| Formula | Symmetry | Case | Functional | Remark | Result | expt. |
|---|---|---|---|---|---|---|
| SrAuSi | P63/mmc, #194 | V_{Au}×, 24-atom supercell, referenced to the pure elements | r²SCAN | - | formation enthalpy 2.36 eV | - |
| LaPt4Al3 | R-3m, #166 | Zn_{Al} (8-fold site), 1 of 21 replaced | r²SCAN+SOC | doubtful: it includes the strain energy of another functional's geometry | ΔE_sub 1.06 eV | - |
| (10-11)-oriented FeCo2Ni2 surface | R-3m, #166 | d_slab = 4.2 Å | PBEsol+DMFT | - | largest persistent d-electron local moment in the paramagnet 2.449 μB; largest instantaneous d-shell magnetic moment 2.707 μB | - |
| Cs2VF4 | I4/mmm, #139 | S_{F} (next to 1 V), 1 of 20 replaced | r²SCAN | not the ground state; doubtful: the run may have ended in a false, metastable or unconverged electronic or spin state | ΔE_sub 3.74 eV | - |
| Cd3ZnSSe3 | Amm2, #38 | V_{Se}× (next to 3 Cd and 1 Zn), 32-atom supercell, referenced to the pure elements | r²SCAN | - | formation enthalpy 2.91 eV | - |
| (0 0 1)-oriented Hf4S surface | P2/c, #13 | d_slab = 8.6 Å | rMS-RPBEl | doubtful: it includes the strain energy of another functional's geometry | surface energy per unit area 1.98 J/m^2 | - |
| Ba3Mg2In7 | R-3m, #166 | - | PBEsol | - | density of states N(E) averaged over approximately EF ± 0.4 eV 0.468 states/eV per atom; modulus of rigidity (Hill average) 24.19 GPa; E_VRH 60.24 GPa; elastic stiffness constant C11 68.68 GPa; elastic stiffness constant C12 21.04 GPa; elastic stiffness constant C13 26.35 GPa | - |
| Cd4Zn3Te7 | R3m, #160 | - | HSE06 | - | computed maximum bandgap in the neighbourhood of the Fermi energy 1.579 eV; computed energy gap between occupied and unoccupied states 1.579 eV | - |
| LaBiO2Br2 | P4mm, #99 | - | HSE06+D3 | - | computed energy band gap 3.09 eV | - |
| SrInSnH | P3m1 | - | r²SCAN | - | cell volume per atom 24.8 Å³ per atom | - |
| (11-20)-oriented HgZn4S2Te3 surface | R3m, #160 | d_slab = 8.3 Å | HSE06 | doubtful: it includes the strain energy of another functional's geometry | surface energy per unit area 0.11 J/m^2 | - |
| AlSb | F-43m | - | PET-MAD-S 1.6 (machine-learned potential) | - | polycrystalline longitudinal elastic wave velocity vl 4.523 km s⁻¹; shear sound speed (polycrystalline) 2.497 km s⁻¹; θD^el 267.9 K | longitudinal speed of sound 4.85 km/s (298 K), transverse speed of sound 2.84 km/s, Debye temperature 292 K (referred to 0 K) |
| MgSbSe3 | R-3 | - | HSE06+D3 | - | computed energy band gap 1.94 eV | - |
| Zr2Ru3NiSi2Ge | Amm2, #38 | - | LDA | doubtful: it includes the strain energy of another functional's geometry | excess enthalpy over a mechanical mixture of Amm2 Zr2Ru3NiSi3 and Amm2 Zr2Ru3NiGe3 21.30 meV atom⁻¹ | - |
| (0 1 0)-oriented Au2Ag6Sb surface | Immm, #71 | d_slab = 8.7 Å | PBEsol | - | vacuum work function 4.27 eV | - |
| MoPt6Ni5 | Cmmm | neutral Pt-on-Ni antisite (site 3 of 3), 36-atom cell, from the pure elements | GAM | doubtful: it includes the strain energy of another functional's geometry | formation enthalpy 0.43 eV | - |
| RuZnSn4 | I4/mcm, #140 | Ru_{Zn}×, 24-atom supercell, referenced to the pure elements | r²SCAN+D3(BJ) | - | formation enthalpy 0.33 eV | - |
| V4ZnGeC2 | P-6m2, #187 | B_{C}, 1 of 8 replaced | HSE06 | - | ΔE_sub 0.68 eV | - |
| Ga4NPAs2 | I-42m, #121 | Pb_{Ga}, 1 of 16 replaced | SevenNet-l3i5 (machine-learned potential) | - | ΔE_sub 1.19 eV | - |
| BaCuSn | P-6m2, #187 | Sn_{i}×, 24 atoms per supercell | PBEsol | - | density of states N(E) averaged over approximately EF ± 0.4 eV 0.615 states/eV per atom | - |
| Hf4TiSe10 | P-3m1, #164 | V_{Se}× (site 1 of 5), 45-atom supercell, referenced to the pure elements | rVV10 | - | formation enthalpy 3.49 eV | - |
| ScAuZnAl | F-43m | (110) surface, 9.1 Å film | r²SCAN+D3(BJ)-ATM+SOC | - | density of states N(E) averaged over approximately EF ± 0.2 eV 0.400 states/eV per atom | - |
| (1 0 0)-oriented SrPtGe3 surface | I4mm, #107 | d_slab = 4.5 Å | rVV10 | doubtful: it includes the strain energy of another functional's geometry | surface energy per unit area 0.74 J/m^2 | - |
| (1 0 0)-oriented Ag2SnS2Te surface | Cmc21, #36 | d_slab = 12.3 Å | HSE06 | - | ionization energy 5.93 eV | - |
| La3Ta2N6 | - | (101) film, about 12 Å thick, with Cr for the outermost Ta | HSE06 | - | computed energy band gap 0.00 eV | - |
| V4InC2Sb | P-6m2, #187 | Ta_{V} (site 2 of 2), 1 of 16 replaced | r²SCAN+SOC | doubtful: it includes the strain energy of another functional's geometry | ΔE_sub -0.02 eV | - |
| (1 0 0)-oriented Ir3RhAl4 surface | I4/mmm, #139 | d_slab = 6.3 Å | HSE12 | - | vacuum work function 4.99 eV | - |
| MnGaGe | P4/nmm, #129 | Pt_{Ga}, 1 of 8 replaced | PBEsol+DMFT | - | largest persistent d-electron local moment in the paramagnet 2.072 μB; largest instantaneous d-shell magnetic moment 2.662 μB | - |
| (1 0 0)-oriented TiNb2As surface | I-4, #82 | d_slab = 10.2 Å | HSE06 | - | computed energy band gap 0.00 eV | - |
| strontium tellurate (SrTeO4) | C2/c, #15 | - | PBEsol | - | formation energy -1.84 eV atom⁻¹ | - |
| KOsOCl4 | C2/m, #12 | - | HSE06+D3(BJ) | doubtful: it includes the strain energy of another functional's geometry | formation energy -1.08 eV atom⁻¹ | - |
| Pd6AgBi | P4/mmm, #123 | - | LDA | - | density of states N(E) averaged over approximately EF ± 0.4 eV 0.752 states/eV per atom | - |